Q: What does transition-state theory on optB88-vdW//r2SCAN+rVV10 give for the reaction Ru(chd)(CO)3 → Ru(chd)(CO)2* + CO (Ru(chd)(CO)3 = tricarbonyl(1,3-cyclohexadiene)ruthenium) at a full inhibitor layer of (dimethylamino)trimethylsilane (bound by SiMe3(NMe2) + H* → SiC3H9* + C2H7N; 2.8 per nm²), less one molecule per cell, on amorphous SiO₂ with 4.1 OH/nm² (1.45 nm² cell, gas at 10 Pa) (remark: not checked against measurements; one patch of a glass that a learned potential made; the slab has a lower form; with estimated vibrations)?
A: The Arrhenius activation energy of the reaction from the adsorbed state (250 °C) is 1.61 eV, the log10 of the rate constant of the reaction from the adsorbed state in s⁻¹ (250 °C) is -1.5 and the log10 of the reaction probability per collision (250 °C) is -12.4.

Q: What does RPBE//rev-vdW-DF2 give for the reaction RuO(dmpd)* → RuO* + dmpd* on Ru(10-15) (dmpd: 2,4-dimethylpentadienyl) (remark: this method puts whole depositions too far uphill)?
A: The reaction energy (each species adsorbed separately) is -0.85 eV.

Task: estimate the a mean-field microkinetic model on RPBE//rev-vdW-DF2 (worse than guessing on published processes) result for thermal ALD of IrAl on Al/Ir-terminated IrAl(110) from Ir(Me-amd)(CO)2, then AlI3, then H2 (doses: 10 Pa for 2 s then 100 Pa for 10 s then 100 Pa for 10 s, with 5 s purges, Me-amd: N,N'-dimethylacetamidinate) (remark: this model missed its lab check; growth from the precursor alone may be false; the precursor already loosens a ligand as it lands; the model has no sink for the precursor's carbon, so any that stays limits growth; unlimited, CVD-like growth from an endless supply of gas).
Answer: net Al growth per cycle (300 °C) 63 atoms/nm² and net Ir growth per cycle (300 °C) 63 atoms/nm²

Task: estimate the r2SCAN with HSE06 band edges result for the point defect Hf_Si in 3C-SiC (with the pure elements as reservoirs) (remark: not checked against measurements).
Answer: formation energy with Fermi level in mid gap 1.76 eV and most stable charge with Fermi level in mid gap 0.00 e

Q: What does PBE0-D3(BJ)//ωB97X-D3(BJ) give for the gas-phase dissociative electron attachment e⁻ + AlMe2(acac) → AlMe2⁻ + acac (acac: acetylacetonato) (remark: not checked against measurements)?
A: The thermochemical threshold energy at 0 K is 4.96 eV.

Task: estimate the r2SCAN+rVV10 result for an O atom (bonded to 2 O) of intact adsorbed O3 on amorphous InGaZnO₄ with 6.9 OH groups/nm² (coverage 0.86 per nm²) (remark: one small patch, and a learned potential made the glass; the surface is metastable, as it has a lower form; a bond of the surface opens).
Answer: shortest bond length O-O 1.37 Å, longest bond length O-O 1.44 Å and height above the adsorbate-free surface's top heavy atom 1.0 Å

Task: estimate the r2SCAN with half a core hole result for an O atom (neighbours Zn at 1.95 Å (which has 4 O), Zn at 2.04 Å (4 O), In at 2.21 Å (5 O), In at 2.23 Å (6 O)) in amorphous indium zinc oxide with an atomic In:Zn ratio of 1:1 (defect-free, quenched sample 3, 1 eV broadening, energy scale calibrated to ZnO's measured peak) (remark: such values missed their lab check; a learned potential made the glass).
Answer: onset of the O K-edge absorption (where the cross-section reaches 0.25 Mb) 531.65 eV, centroid of the O K-edge absorption (over 528 to 548 eV) 538.57 eV, peak energy of the O K-edge absorption (1st of 3 peaks) 533.7 eV, peak energy of the O K-edge absorption (2nd of 3 peaks) 537.3 eV and peak energy of the O K-edge absorption (3rd of 3 peaks) 546.1 eV

Q: What does r2SCAN on r2SCAN+rVV10 geometries give for a free-standing (111) film of 3 cation layers cut from monoclinic (P21/c) HfO2 (with 4 H2O taken up on each face per 49 Å² cell) (remark: the same calculation in r2SCAN+rVV10 missed its lab check)?
A: The surface energy (mean of both faces, relative to the crystal and free H2O at 0 K) is -0.2 J/m² and the energy change from the bare film (per H2O taken up, negative if favorable) is -1.262 eV.